Calculations on a neutral Sn vacancy in La3IrNi2Sn3 (space group P31m) (27-atom cell, from the pure elements) with vdW-DF2 (remark: doubtful: it includes the strain energy of another functional's geometry) yield an E_f of 1.34 eV.
With HSE, we obtain for the neutral Zn vacancy in a sheet of SnZnSeTe (36-atom supercell, referenced to the pure elements) (remark: doubtful: it includes the strain energy of another functional's geometry) an E_f of 2.15 eV.